compound & symmetry & method & volume [Å³ per atom] \\
\hline
CoMn$_2$F$_9$ & #164 & PBE+U & 15 \\
PbSiAs2 & R3m & DFT (PBEsol) & 27 \\